Simulation summary

| Formula | System | Functional | Remark | Result |
|---|---|---|---|---|
| interstitial N near the a-Al₂O₃/a-InGa₃Zn₂O₈ interface | 0.7 Å into the amorphous InGa3Zn2O8 from interface 2, bonded to 1 In + 2 O at charge +3, bonded to 1 Ga + 1 O + 2 Zn at charge -1, Fermi level at the VBM of amorphous InGa3Zn2O8, against N2 molecules | r2SCAN meta-GGA | one site in one model; not checked against measurements | formation energy (q = 0) 2.99 eV; formation energy (q = -1) 5.27 eV |
| OH(ads) on PF₃-precovered Rh(111) with a PF₃ areal density of 3.0 × 10^14 cm⁻² | 1.01 nm² cell | RPBE//rev-vdW-DF2 | the same calculation in rev-vdW-DF2 missed its lab check on clean surfaces | formation energy with H₂O(g) and H₂(g) as reference states 0.55 eV; adsorption energy penalty vs. the clean surface (positive = weaker binding) 0.02 eV |
| SiHI₂ adsorbed on Si-terminated Mo₃Si(110) precovered with 5.9 O per nm² | 1.35 nm² cell | optB88-vdW//rev-vdW-DF2 | the same calculation in rev-vdW-DF2 missed its lab check on clean surfaces; the layer rearranges into a higher form than its reference, and a lower one may exist | formation energy w.r.t. HI(g) + SiH₄(g) + H₂(g) -3.02 eV |
| Ti on Hf's site near the interface of monoclinic HfO2(001) on amorphous SiO2 | 0.8 Å into the monoclinic HfO2 from interface 2, at a site bonded to 7 O, Fermi level at the VBM of monoclinic HfO2, against hcp Ti and hcp Hf | HSE06 hybrid DFT | one site in one model; a hybrid's energy for a metal is a doubtful reference; not checked against measurements | formation energy (q = 0) 1.26 eV; formation energy (q = -1) 5.82 eV |